DFT results

DFT (PBEsol) run on Cs3YF6 in P-1, O-on-F substitution (site 1 of 3), 1 out of 18 finished: net spin moment of the cell = 1 μB, largest spin moment on one atom = 0.864 μB
HSE06 hybrid DFT run on PtNiZn3 in C2/c, (010)-oriented surface, 13.6 Å thin film (remark: doubtful: it includes the strain energy of another functional's geometry) finished: surface energy = 0.90 J/m²